transition-state theory on optB88-vdW//r2SCAN+rVV10 gives bis(ethylcyclopentadienyl)ruthenium adsorbed on a full inhibitor layer of methanesulfonic acid (bound by MeSO3H + OH* → CH3SO3* + H2O; 0.7 per nm²) on methylated amorphous SiO$_2$ as a model for SiOCH, with 2.8 Si–CH$_3$ nm⁻² and 1.4 OH nm⁻² (1.45 nm² supercell) (remark: not checked against measurements; one patch of a glass that a learned potential made; the slab may have a lower form; with estimated vibrations) an Arrhenius desorption activation energy of the intact molecule at 250 °C of 0.75 eV, a log10(k$_{des}$/s⁻¹) for molecular desorption at 150 °C of 9.2, a log10(k$_{des}$/s⁻¹) for molecular desorption at 250 °C of 11.0 and a log10(k$_{des}$/s⁻¹) for molecular desorption at 350 °C of 12.1. transition-state theory on r2SCAN+rVV10 predicts that MoCl5 adsorbed on a full inhibitor layer of HCOOH (bound by HCOOH + NH2* → CHO2* + NH3; 4.3 per nm²) on amorphous Si3N4 with 4.3 NH2 and 4.3 NH per nm² (1.16 nm² cell) (remark: not checked against measurements; one patch of a glass that a learned potential made; the slab has a lower form; with estimated vibrations) has an Arrhenius desorption activation energy of the intact molecule at 400 °C of 1.09 eV, a log10 of the pre-exponential factor for molecular desorption in s⁻¹ at 400 °C of 17.7, a log10(k$_{des}$/s⁻¹) for molecular desorption at 250 °C of 7.1, a log10(k$_{des}$/s⁻¹) for molecular desorption at 400 °C of 9.5 and a log10(k$_{des}$/s⁻¹) for molecular desorption at 550 °C of 10.9. transition-state theory on optB88-vdW//r2SCAN+rVV10 gives RuO4 adsorbed on a full inhibitor layer of methanethiol (bound by MeSH → CH3S* + ½ H2; 6.3 per nm²), less one molecule per cell, on clean (0001) surface of ruthenium (1.57 nm² supercell) (remark: not checked against measurements; the inhibitors move aside, over an unknown barrier; with estimated vibrations) an Arrhenius desorption activation energy of the intact molecule at 250 °C of 3.14 eV, a log10(k$_{des}$/s⁻¹) for molecular desorption at 150 °C of -19.6, a log10(k$_{des}$/s⁻¹) for molecular desorption at 250 °C of -12.5 and a log10(k$_{des}$/s⁻¹) for molecular desorption at 350 °C of -7.7. transition-state theory on optB88-vdW//r2SCAN+rVV10 gives Mo(C6H6)2 adsorbed on a full inhibitor layer of aniline (bound by aniline → C6H6N* + ½ H2; 2.0 per nm²) on clean (110) surface of tungsten (1.48 nm² supercell) (remark: not checked against measurements; a structure isn't fully relaxed; with estimated vibrations) an Arrhenius desorption activation energy of the intact molecule at 250 °C of 0.86 eV, a log10(k$_{des}$/s⁻¹) for molecular desorption at 150 °C of 6.1, a log10(k$_{des}$/s⁻¹) for molecular desorption at 250 °C of 8.1 and a log10(k$_{des}$/s⁻¹) for molecular desorption at 350 °C of 9.4.